Simulation summary

## isolated slab with 8 metal-atom layers built from bulk P42/nmc HfO2 in the (112) orientation, Miller indices refer to a 3.6 × 3.6 × 5.2 Å cell, 2 O per 36 Å² cell on each surface replaced by 2 F each
one-shot HSE06 on r2SCAN+rVV10 orbitals and geometries results
remark: this method missed its lab check; it may have no barrier to the lower form; only metastable; the k-mesh can miss a band edge
ionisation potential from the bulk valence band maximum at the higher-vacuum-level face: 10.27 eV
ionization energy from the bulk VBM at the surface with the lower vacuum level: 10.24 eV

## freestanding Hf0.5Zr0.5O2 membrane with (010) faces and 6 cation layers, derived from the centrosymmetric Pbcn polymorph, indices based on a 4.9 × 5.7 × 5.2 Å unit cell, layered Hf/Zr ordering, 2 adsorbed H2O per face, 26 Å² surface cell
r2SCAN+rVV10 results
remark: the same calculation in HSE06 missed its lab check; it may have no barrier to the lower form; sensitive to the arrangement of H; only metastable; the k-mesh can miss a band edge
ionisation potential from the bulk valence band maximum at the higher-vacuum-level face: 6.85 eV
ionization energy from the bulk VBM at the surface with the lower vacuum level: 6.27 eV

## slab model of the cubic ZrO2 (110) surface (Fm-3m, free-standing, 8 cation layers), each surface carrying 2 added H2O per 36 Å²
one-shot HSE06 on r2SCAN+rVV10 orbitals and geometries results
remark: not checked against measurements; the film left that phase as it relaxed, and what it became depends on the search; sensitive to the arrangement of H; the k-mesh can miss a band edge
ionisation energy I (mean of top and bottom faces): 6.95 eV
depth of the conduction band minimum below the vacuum level, averaged over both faces: 1.23 eV
theoretical band-gap energy (counting any surface states): 5.7 eV